Simulation summary

crystal & case & method & remark & result \\
\hline
bare amorphous HfO2 & reaction Ru(tmm)(CO)3 → Ru(tmm)(CO)2* + CO (Ru(tmm)(CO)3 = tricarbonyl(trimethylenemethane)ruthenium) at a full inhibitor layer of (dimethylamino)trimethylsilane (bound by SiMe3(NMe2) → SiC3H9* + C2H6N*; 0.8 per nm²), 1.19 nm² cell & r2SCAN+rVV10 & one patch of a glass that a learned potential made & Bader charge of the reacting O atom at the transition state -1.29 e; Bader charge of the reacting Ru atom at the transition state 0.86 e; Bader charge of the reacting C atom at the transition state 1.05 e \\
amorphous SiO2 with 4.1 OH per nm² & reaction CoCp(CO)2 → Co(C5H5)(CO)* + CO (CoCp(CO)2 = dicarbonyl(cyclopentadienyl)cobalt) at a full inhibitor layer of bis(dimethylamino)dimethylsilane (bound by SiMe2(NMe2)2 + H* → SiC4H12N* + C2H7N; 2.1 per nm²), less one molecule per cell,, 1.45 nm² cell & r2SCAN+rVV10 & one patch of a glass that a learned potential made; the reference layer relaxed to a lower form; the slab has a lower form & reacting Co-O distance at the transition state 2.11 Å; reacting Co-C distance at the transition state 2.68 Å \\
Si(100)(2×1) saturated with one OH/H pair per dimer (all OH on one side of the row) & reaction Si-H* + MoCl5 → Si-Cl* + MoHCl4, lateral cell area: 1.18 nm² & optB88-vdW//r2SCAN+rVV10 & not checked against measurements & reaction energy (from the separated reactants to the adsorbed products) -0.81 eV; reaction energy (from the separated reactants to the separated products) -0.16 eV; desorption energy of the gaseous product 0.66 eV \\
amorphous MoO3 with 4.1 OH per nm² (a model of molybdenum's native oxide) & reaction [C5H4N]H* + MoO2Cl2 → [C5H4N]MoO2Cl* + HCl at a full inhibitor layer of pyridine (bound by pyridine → C5H4N* + H*; 2.0 per nm²), 1.46 nm² cell & r2SCAN+rVV10 & not checked against measurements; a structure isn't fully relaxed; from a constrained structure, not a true saddle; its electronic state is in doubt; one patch of a glass that a learned potential made & activation barrier (from the adsorbed state) 1.36 eV \\
clean Mo(110) surface & reaction MoF6 → MoF6* (between the inhibitors) at a full inhibitor layer of trimethoxy(propyl)silane (bound by Si(nPr)(OMe)3 → SiC5H13O2* + CH2O* + ½ H2; 2.0 per nm²), at a gas pressure of 10 Pa, in a 1.54 nm² simulation cell & transition-state theory on rev-vdW-DF2//r2SCAN+rVV10 & not checked against measurements; from a constrained structure, not a true saddle; other bonds change too; the top may be a constrained point on the way into the layer; with estimated vibrations & log10 of the reverse rate constant in s⁻¹ (400 °C) -1.4 \\
clean Cu(111) surface & (2,4-dimethylpentadienyl)(ethylcyclopentadienyl)ruthenium adsorbed on a full inhibitor layer of acetic acid (bound by AcOH → C2H3O2* + ½ H2; 6.7 per nm²), less one molecule per cell,, at a gas pressure of 10 Pa, in a 1.48 nm² simulation cell & transition-state theory on optB88-vdW//r2SCAN+rVV10 & not checked against measurements; with estimated vibrations & log10 of the equilibrium fractional coverage by the intact molecule, ignoring reactions (250 °C) -7.2 \\
wurtzite CoO(0001) with 5.7 bridging OH per nm² (a model of cobalt's native oxide), carrying the product of MoOF4 → MoOF3* + F* & reaction MoOF3* + H2 → MoHF3(OH)*, lateral cell area: 1.40 nm² & r2SCAN+rVV10 & the precursor's own reaction is doubtful & length of the new H-O bond in the product 0.96 Å; length of the new Mo-H bond in the product 1.74 Å \\
pristine TiN(100) & reaction [C6H6N]* + ZrCl4 → Cl* + [C6H6N]ZrCl3 at a full inhibitor layer of aniline (bound by aniline → C6H6N* + ½ H2; 4.5 per nm²), at a gas pressure of 10 Pa, in a 1.78 nm² simulation cell & transition-state theory on optB88-vdW//r2SCAN+rVV10 & not checked against measurements; from a constrained structure, not a true saddle; in the adsorbed product the ligand only bridges to the surface; the constraint may raise the top; with estimated vibrations & log10 of the net rate per site in s⁻¹, ignoring competing reactions (150 °C) -15.9; log10 of the net rate per site in s⁻¹, ignoring competing reactions (250 °C) -13.1; log10 of the net rate per site in s⁻¹, ignoring competing reactions (350 °C) -11.2 \\
clean Ru(0001) surface & bis(cyclopentadienyl)dimethylhafnium adsorbed on a full inhibitor layer of butanal (bound by butanal → C4H7O* + ½ H2; 3.8 per nm²), lateral cell area: 1.57 nm² & transition-state theory on rev-vdW-DF2//r2SCAN+rVV10 & not checked against measurements; with estimated vibrations & Arrhenius activation energy of molecular desorption (250 °C) 0.50 eV; log10 of the rate constant of molecular desorption in s⁻¹ (150 °C) 11.8; log10 of the rate constant of molecular desorption in s⁻¹ (250 °C) 13.0 \\
clean W(110) surface & tris(tert-butoxy)(hydroxy)silane adsorbed on a full inhibitor layer of (dimethylamino)trimethylsilane (bound by SiMe3(NMe2) → SiC5H14N* + ½ H2; 2.0 per nm²), at a gas pressure of 10 Pa, in a 1.48 nm² simulation cell & transition-state theory on r2SCAN+rVV10 & not checked against measurements; with estimated vibrations & log10 of the equilibrium fractional coverage by the intact molecule, ignoring reactions (250 °C) -8.4 \\
clean Rh(111) surface & MoO2Cl2 adsorbed on a full inhibitor layer of (dimethylamino)trimethylsilane (bound by SiMe3(NMe2) → SiC5H14N* + ½ H2; 2.0 per nm²), lateral cell area: 0.99 nm² & transition-state theory on r2SCAN+rVV10 & not checked against measurements; r2SCAN+rVV10's magnetism here may be an artefact; with estimated vibrations & Arrhenius activation energy of molecular desorption (400 °C) 1.99 eV; log10 of the prefactor of molecular desorption in s⁻¹ (400 °C) 17.1; log10 of the rate constant of molecular desorption in s⁻¹ (250 °C) -2.2; log10 of the rate constant of molecular desorption in s⁻¹ (400 °C) 2.1; log10 of the rate constant of molecular desorption in s⁻¹ (550 °C) 4.8 \\
bare Cu(111) as against amorphous HfO2 with 6.7 × 10¹⁴ OH/cm² & initial uptake of dicarbonyl(cyclopentadienyl)cobalt with no inhibitor, precursor partial pressure 10 Pa & transition-state theory on r2SCAN+rVV10 (no better than guessing on published processes) & this method missed its lab check on sticking probabilities; first steps on ideal surfaces, not a film's selectivity; one patch of a glass that a learned potential made; this approach missed its lab check on selectivity; uptake on Cu(111) may be too high; uptake on HfO2 is rough & log10 of the uptake rate on Cu(111) over that on HfO2 (150 °C) 12.3 \\
model ruthenium native oxide, disordered RuO2 on Ru(0001), OH density 3.8 per nm² & bis(ethylcyclopentadienyl)ruthenium adsorbed on a full inhibitor layer of aniline (bound by aniline + OH* → C6H6N* + H2O; 3.8 per nm²), less one molecule per cell,, lateral cell area: 1.57 nm² & transition-state theory on r2SCAN+rVV10 & not checked against measurements; one patch of a glass that a learned potential made; with estimated vibrations & Arrhenius activation energy of molecular desorption (250 °C) 1.17 eV; log10 of the prefactor of molecular desorption in s⁻¹ (250 °C) 18.2; log10 of the rate constant of molecular desorption in s⁻¹ (150 °C) 4.3; log10 of the rate constant of molecular desorption in s⁻¹ (250 °C) 7.0; log10 of the rate constant of molecular desorption in s⁻¹ (350 °C) 8.8 \\
hydroxylated monoclinic ZrO2(-111), with 4.5 bridging OH per nm² & reaction Zr(NMe2)4 → Zr(NMe2)3* + NMe2* (Zr(NMe2)4 = tetrakis(dimethylamido)zirconium) at a full inhibitor layer of butanethiol (bound by BuSH + OH* → C4H9S* + H2O; 3.0 per nm²), less one molecule per cell,, 1.33 nm² cell & rev-vdW-DF2//r2SCAN+rVV10 & not checked against measurements; a lower path may exist; the top may be a constrained point on the way into the layer; the top of the way in, as none of the reaction's own was located & transition-state energy (relative to the separated reactants) -0.56 eV; shift of the transition-state energy by the inhibitor (inhibited less uninhibited surface, each at its best site) 0.49 eV \\
NH2/NH-terminated amorphous Si3N4 (4.3 NH2/nm², 4.3 NH/nm²) & tetrakis(dimethylamido)hafnium adsorbed on a full inhibitor layer of phenol (bound by phenol → C6H5O* + H*; 1.7 per nm²), less one molecule per cell,, at a gas pressure of 10 Pa, in a 1.16 nm² simulation cell & transition-state theory on HSE06-D3(BJ)//r2SCAN+rVV10 & not checked against measurements; one patch of a glass that a learned potential made; the slab has a lower form; with estimated vibrations & log10 of the equilibrium fractional coverage by the intact molecule, ignoring reactions (250 °C) -7.1 \\
product state of O-H* + Ru(cymene)(chd) → O-Ru(cymene)(chd·H)* on amorphous TiO2 with 4.1 OH per nm² & reaction Ru(cymene)(chd·H)* + H2 → RuH(cymene)* + chd·H2, lateral cell area: 1.46 nm² & r2SCAN+rVV10 & not checked against measurements; a lower path may exist; an approximate top, which may be no true saddle; one patch of a glass that a learned potential made & activation barrier (from the adsorbed state) 1.06 eV; transition-state energy (relative to the separated reactants) 0.98 eV \\